Calculated properties

spin-polarized r2SCAN+rVV10 on geometries relaxed without spin run on wurtzite Al₀.₆₇Sc₀.₃₃N(0001) thin-film capacitor with its top and bottom Pt(111) electrodes shorted together, 8 cation planes thick, ordered alloy with zigzag chains of the rarer cation, fcc Pt strained to fit the film, abrupt single-domain model, polarized from bottom to top, with one added H atom in the layer of cation plane 3 from the bottom, one per 55 Å², neutral cell (remark: not checked against measurements) finished: hydrogen insertion energy referenced to H₂ at 0 K, uncorrected = 0.46 eV
LDA on r2SCAN+rVV10 geometries run on a shorted capacitor of wurtzite Al0.67Sc0.33N (0001) between Ti-ended TiN(111) electrodes, 8 cation planes thick, ordered alloy with zigzag chains of the rarer cation, rock-salt TiN strained to fit the film, abrupt single-domain model, polarized from bottom to top, with one added H atom in the layer of cation plane 6 from the bottom, one per 55 Å², neutral cell (remark: not checked against measurements; the electrode is strained by up to 5.6%) finished: hydrogen insertion energy referenced to H₂ at 0 K, uncorrected = 0.86 eV